DFT results

r2SCAN meta-GGA run on ReCoSr₂O₆ (P2₁/c), F atom occupying an O lattice site (site 1 of 3), 1 in every 24 substituted (remark: not the ground state; doubtful) finished: calculated HOMO-LUMO gap = 0.021 eV
HISS run on W₂NbVO₁₀ (P4mm), neutral O monovacancy (next to 1 V and 1 W), 28-atom simulation cell finished: calculated HOMO-LUMO gap = 1.371 eV, net spin magnetisation per cell = 2 μ_B, maximum site-projected spin moment = 1.679 μ_B
r²SCAN+rVV10 run on Pb2CdS2Se (I4/mmm), P substituting for S, 25% P finished: calculated HOMO-LUMO gap = 0.000 eV
r²SCAN+rVV10 run on hexagonal gallium monotelluride (P6₃/mmc), Zn atom occupying a Te lattice site, 1 in every 16 substituted finished: calculated HOMO-LUMO gap = 0.000 eV
HSE06 hybrid DFT run on VAgF₆ (P4₂/mcm), neutral antisite vanadium on the Ag sublattice, 32-atom simulation cell finished: calculated HOMO-LUMO gap = 1.914 eV, net spin magnetisation per cell = 4 μ_B
DFT-LDA run on wurtzite-stannite HgCu₂SiSe₄, Ti atom occupying a Hg lattice site, 1 in every 4 substituted finished: calculated HOMO-LUMO gap = 0.000 eV
AM05 run on Mo₃Te₄ (R3̄), Ti atom occupying a Mo lattice site, 1 in every 12 substituted finished: calculated HOMO-LUMO gap = 0.000 eV
MS2 run on β-moly disilicide, Sc atom occupying a Mo lattice site, 1 in every 9 substituted finished: calculated HOMO-LUMO gap = 0.000 eV
SOGGA run on ordered Ga₀.₅Al₀.₅O (R3̄m), Pb atom occupying an Al lattice site, 14.3% Pb substitution finished: calculated HOMO-LUMO gap = 0.000 eV
DFT (PBEsol) run on Zn₂Cd₂Se₃Te (Pm), Tl atom occupying a Cd lattice site (next to 4 Se), 25% Tl substitution finished: calculated HOMO-LUMO gap = 0.000 eV
r²SCAN+rVV10 run on W₃Se₂Te₄ (P6̄m2), I atom occupying a Se lattice site, 1 in every 8 substituted finished: calculated HOMO-LUMO gap = 0.000 eV
DFT (PBEsol) run on Sn₂ZrHfS₈ (C2/m), neutral S monovacancy (next to 1 Hf, 1 Sn and 1 Zr), 24-atom simulation cell finished: calculated HOMO-LUMO gap = 0.000 eV
DFT (PBEsol) run on BiAgBa (P4/nmm), Cd atom occupying an Ag lattice site, 1 in every 8 substituted finished: calculated HOMO-LUMO gap = 0.000 eV
HSE06 hybrid DFT run on B₄P₃As (P3m1), neutral B monovacancy (site 3 of 4), 32-atom simulation cell finished: calculated HOMO-LUMO gap = 0.000 eV
HISS run on PdSc₂ (Fd3̄m), Ag atom occupying a Pd lattice site, 1 in every 8 substituted finished: calculated HOMO-LUMO gap = 0.000 eV, net spin magnetisation per cell = 1 μ_B, maximum site-projected spin moment = 0.085 μ_B
CAM-B3LYP run on MgMnVP2O8F2 (P-1), neutral O vacancy (site 4 of 4), 30-atom cell finished: calculated HOMO-LUMO gap = 2.961 eV, net spin magnetisation per cell = 12 μ_B, maximum site-projected spin moment = 4.268 μ_B
DFT (PBEsol) run on AlIn₃P₂Sb₂ (Amm2), neutral antisite P on the Sb sublattice (next to 2 Al and 2 In), 32-atom simulation cell finished: calculated HOMO-LUMO gap = 0.000 eV
r2SCAN meta-GGA run on ordered In₀.₅Ga₀.₅Sb (Pm) finished: calculated HOMO-LUMO gap = 0.033 eV
N12 run on ordered HgSe₀.₁₂₅Te₀.₈₇₅ (P4̄2m), Ga atom occupying a Hg lattice site (next to 1 Se and 3 Te), 12.5% Ga substitution finished: calculated HOMO-LUMO gap = 0.000 eV
HISS run on Cd5S3Te2 (Cm), As substituting for S (site 2 of 3), 1 in 9 finished: calculated HOMO-LUMO gap = 0.000 eV
vdW-DF2 run on lanthanum metaborate (C2/c), P atom occupying an O lattice site (site 1 of 3), 1 in every 36 substituted finished: calculated HOMO-LUMO gap = 1.478 eV
r²SCAN+SOC run on anti-ReO3 tricopper nitride finished: calculated HOMO-LUMO gap = 0.177 eV
HSE06 hybrid DFT run on hexagonal InGaO3 (P63/mmc), Na substituting for In, 1 in 6 (remark: doubtful: the step to a band edge, which was taken from another method's bands, may not hold here) finished: calculated HOMO-LUMO gap = 0.000 eV
HISS run on ordered Sn₀.₂₅Ge₀.₇₅O₂ (C2), Bi atom occupying a Ge lattice site (site 2 of 2), 1 in every 6 substituted finished: calculated HOMO-LUMO gap = 2.282 eV, net spin magnetisation per cell = 1 μ_B, maximum site-projected spin moment = 0.298 μ_B